| crystal | system | functional | remark | permeation barrier (highest point on the lowest-barrier path through the glass, relative to the free gas) [eV] | energy barrier for diffusion along the easiest path through the glass (highest point minus lowest-energy site) [eV] |
|---|---|---|---|---|---|
| amorphous SiO2 (OH/Si = 1/6, modeled as Si36O75H6) | one CO molecule, diffusion bottleneck in one simulation cell, ring of 12 Si + 12 O, center 0.5 Å from the nearest unperturbed host atom, closest contact d(C–H) = 2.50 Å | rev-vdW-DF2 on r2SCAN+rVV10 geometries | not checked against measurements; the glass is a bond-switching model; the top is approximate, as no saddle converged | 0.63 | 0.89 |
| amorphous Si36F8O68 representing fluorosilicate glass (SiOF) with 7 at.% F | one H2O molecule, diffusion bottleneck in one simulation cell, ring of 10 Si + 10 O, center 2.37 Å from the nearest unperturbed host atom, closest contact d(H–F) = 1.80 Å | r2SCAN on r2SCAN+rVV10 geometries | not checked against measurements; the glass is a bond-switching model | -0.04 | 0.32 |